| formula | case | functional | remark | result |
|---|---|---|---|---|
| 2L WSe2 (3R, AbA/BcB) | under a vertical pressure of 2 GPa, sites lettered from the bottom, anions in capitals | LDA | not checked against measurements | absolute VBM position (referenced to the vacuum above) -5.094 eV; conduction-band minimum (CBM) measured from the upper-surface vacuum level -3.971 eV |
| 5-layer stack of WS2 in AbA BcB CbC BcB CaC stacking | sites lettered from the bottom, anions in capitals | rev-vdW-DF2 with spin-orbit coupling | not checked against measurements | vacuum-aligned VBM at Γ (upper-side vacuum) -5.422 eV; VBM weight on layer 1 from the bottom 4 %; VBM weight on layer 2 from the bottom 21 %; VBM weight on layer 3 from the bottom 35 %; VBM weight on layer 4 from the bottom 30 %; VBM weight on layer 5 from the bottom 9 % |
| 2L MoS2 (3R, AbA/BcB) | at -1% biaxial strain, sites lettered from the bottom, anions in capitals | LDA | not checked against measurements | absolute VBM position (referenced to the vacuum above) -5.735 eV; conduction-band minimum (CBM) measured from the upper-surface vacuum level -4.502 eV |
| bilayer of WSSe (Se-W-S from the bottom) on MoSSe (Se-Mo-S from the bottom) in AbA BcB stacking | sites lettered from the bottom, anions in capitals, strained to a common lattice | HSE06 on r2SCAN+rVV10 geometries | not checked against measurements | vacuum-aligned VBM at Γ (upper-side vacuum) -6.152 eV; VBM weight on layer 1 from the bottom 12 %; VBM weight on layer 2 from the bottom 88 %; CBM at K vs. vacuum (top surface) -5.123 eV; contribution of layer 1 from the bottom to the conduction band minimum 100 %; contribution of layer 2 from the bottom to the conduction band minimum 0.00 % |
| bilayer heterojunction with a HfS2 top layer and a polar CuInP2S6 bottom layer | √3×√3 on 1×1 cells, rotated by 30°, the polar layer strained to fit, the polar layer's dipole towards HfS2, which lies on its side with the Cu | rev-vdW-DF2 with spin-orbit coupling | not checked against measurements | valence band maximum relative to the vacuum above (at K in the supercell's folded zone) -6.142 eV; VBM weight on layer 1 from the bottom 100 %; VBM weight on layer 2 from the bottom 0.00 %; conduction band minimum relative to the vacuum above (at M in the supercell's folded zone) -5.355 eV; contribution of layer 1 from the bottom to the conduction band minimum 2 %; contribution of layer 2 from the bottom to the conduction band minimum 98 % |
| 4-layer stack of InSe in AbbA BccB CbbC BaaB stacking | sites lettered from the bottom, anions in capitals | HSE06 on r2SCAN+rVV10 geometries | not checked against measurements | energy of the top of the valence band measured from the vacuum level on the upper side, at 0.11 of the distance from Γ to K -5.939 eV; VBM weight on layer 1 from the bottom 15 %; VBM weight on layer 2 from the bottom 35 %; VBM weight on layer 3 from the bottom 35 %; VBM weight on layer 4 from the bottom 15 %; Γ-valley conduction band edge Ec relative to the vacuum level on the upper side -4.420 eV |
| monolayer GaSe-type AlS on a polar monolayer of CuInP2S6 | √3×√3 on 1×1 cells, rotated by 30°, the polar layer strained to fit, the polar layer's dipole away from GaSe-type AlS, which lies on its side without the Cu | optB86b-vdW | not checked against measurements | absolute VBM position (referenced to the vacuum above) -6.323 eV; conduction-band minimum (CBM) measured from the upper-surface vacuum level -4.894 eV |
| antiparallel bilayer of HfS2 on H-MoTe2 in AbA CbA stacking | sites lettered from the bottom, anions in capitals, strained to a common lattice | rev-vdW-DF2 | not checked against measurements; rough, as the gap is nearly or fully closed | absolute VBM position (referenced to the vacuum above) -5.451 eV; conduction-band minimum (CBM) measured from the upper-surface vacuum level -5.424 eV |